DFT results

At the r2SCAN+rVV10 level, AlNi2Mg [P4/mmm] (+0.75% uniaxial strain along [110]) shows a cell volume per atom of 13 Å^3/atom.
At the rVV10 level, InCl3 [R-3] (at 3 GPa) shows a cell volume per atom of 24 Å^3/atom.
At the PET-OMat-S (machine-learned potential) level, NiIrBa2O6 [Fm-3m] shows a cell volume per atom of 14 Å^3/atom.
According to MACE-MPA-0 (machine-learned potential), Ti3ScN4 [Pm-3m] has a cell volume per atom of 10 Å^3/atom.